Hf$_{0.75}$Zr$_{0.25}$O$_2$ + 6.25 at.% Ga (cation basis), orthorhombic Pbca, antipolar, with 1.56% of O sites empty to balance the dopant charge, fully relaxed, single Hf$_{23}$Zr$_7$Ga$_2$O$_{63}$ SQS | LDA (remark: not checked against measurements) | energy difference from the polar Pca2_1 phase, E − E(Pca2_1) -7.0 meV per formula unit
Hf$_{0.5}$Zr$_{0.5}$O$_2$ in the orthorhombic Pbcn structure with 3.12% Ca and 6.25% Ta substitution on the cation sublattice, fully relaxed, single Zr$_{15}$Hf$_{14}$Ta$_2$CaO$_{64}$ SQS | r²SCAN (remark: not checked against measurements) | energy difference from the polar Pca2_1 phase, E − E(Pca2_1) 40.5 meV per formula unit